DFT results

PBE+D3(BJ) run on monoclinic ordered Hf₀.₅Zr₀.₅Se₁.₅Te₀.₅ (space group P2₁/m, monoclinic) finished: electronic density of states near the Fermi level (within about 0.4 eV) = 0.201 states/eV per atom
PET-MAD-S 1.6+D3(BJ) (machine-learned potential) run on trigonal ordered GaSe₀.₇₅S₀.₂₅ (space group P3m1, trigonal), V(Se)⁰ (site 1 of 3), 32-atom supercell, referenced to the pure elements finished: formation enthalpy = 3.32 eV
GGA-PBEsol run on monoclinic ordered Sc₀.₈Ga₀.₂N(110) surface (space group C2/m, monoclinic), 11.9 Å thick layer finished: surface energy σ = 2.70 J/m²
GGA-PBEsol run on orthorhombic ordered Sn₀.₅Ge₀.₂₅Si₀.₂₅O₂ (space group Cmmm, orthorhombic), Bi(Sn), 1 in every 4 substituted (remark: doubtful) finished: total spin magnetic moment of the cell = 0.121 Bohr magnetons, maximum local spin moment = 0.027 Bohr magnetons
GGA-PBEsol run on monoclinic WGeSi(010) surface (space group Cm, monoclinic), 9.2 Å thick layer finished: surface energy σ = 2.20 J/m²
PBE+D3(BJ) run on monoclinic LiBiCl₄ (space group C2/m, monoclinic) finished: volume per atom = 25.4 Å^3/atom
GGA-PBE run on monoclinic Fe₇Co₆Ni (space group P2/m, monoclinic), V(Co)⁰ (site 2 of 3), 28-atom supercell finished: electronic density of states near the Fermi level (within about 0.4 eV) = 0.779 states/eV per atom, spin polarisation in the vicinity of the Fermi level = -58.98 %, total spin magnetic moment of the cell = 59.7 Bohr magnetons, maximum local spin moment = 2.849 Bohr magnetons
PET-OMat-S (machine-learned potential) run on cubic RbKPtCl₆ (space group F-43m, cubic) finished: isotropic shear modulus μ (Hill approximation) = 6.31 GPa, isotropic Young's modulus in the Voigt–Reuss–Hill (VRH) scheme = 15.91 GPa, highest Gamma-point phonon wavenumber of the calculated cell = 324.7 1/cm, Poisson's ratio (Hill) = 0.262, polycrystalline longitudinal sound velocity = 2.390 km/s, isotropic aggregate V_S = 1.358 km/s
HSE06@PBE run on chalcopyrite silver indium ditelluride(110) surface, 9.0 Å thick layer finished: calculated minimum direct energy gap = 1.804 eV; vs experiment: bulk AgInTe2 (I-42d): smallest direct gap 1.12 eV (300 K, absorption)
HSE run on tetragonal Cd₃SeTe₂(100) surface (space group I-4m2, tetragonal), 4.5 Å thick layer finished: IP = 5.87 eV
PET-OMat-S (machine-learned potential) run on Al3GaN4 (space group P-43m) finished: ΔH_mix relative to GaN (F-43m) and AlN (F-43m) = 0.400 meV atom⁻¹
GGA-PBE run on monoclinic ordered Li₂Ga₂AlSn₀.₅Ge₀.₅ (space group Cm, monoclinic) finished: electronic density of states near the Fermi level (within about 0.4 eV) = 0.274 states/eV per atom